Calculated properties

- amorphous InGaZnO4 (cooled at 3 K/ps), Ga atom (bonded to 5 O; 3.48 Å from the defect) at an O vacancy (charge +2; the missing O was bonded to 1 In, 2 Ga and 1 Zn; nearest metals In at 2.2 Å, Zn at 2.4 Å, Ga at 2.5 Å, Ga at 2.8 Å and In at 3.1 Å): DFT (r2SCAN) (remark: not checked against measurements; a learned potential made the glass; without the cell's charged background, about 0.2 eV higher per unit of positive charge; with the core hole its sign may differ) initial-state ΔBE(Ga 1s) vs. the Ga mean in the defect-free film 0.37 eV, Ga 1s BE shift (initial state only, same atom, defective minus pristine) 0.11 eV
- dicobalt hexacarbonyl tert-butylacetylene adsorbed on bare α-Al2O3(0001), coverage 0.73 per nm², intact: HSE06-D3//r2SCAN+rVV10 (remark: not checked against measurements; a bond of the surface opens) energy of adsorption, negative when adsorption is favorable -2.33 eV
- HfF4 adsorbed on an amorphous SiO2 surface carrying 4.1 F per nm², coverage 0.69 per nm², intact: r2SCAN+rVV10 (remark: one small patch, and a learned potential made the glass; the surface is metastable, as it has a lower form) shortest bond from adsorbate Hf to surface O 2.53 angstrom, largest change in d(Hf–F) from the free to the adsorbed molecule 0.044 angstrom
- AlN (wurtzite), Be content 16.7% and Hf content 16.7% of cation sites, stress-free, one quasi-random Al32Be8Hf8N48 cell, single domain: DFT (PBEsol) (remark: the same calculation in r2SCAN+rVV10 missed its lab check) piezoelectric coefficient d33 17.0 pm/V, piezoelectric coefficient d31 -6.3 pm/V, piezoelectric coefficient d15 -1.8 pm/V, effective d33,f of a film clamped by its substrate, along c 10.43 pm/V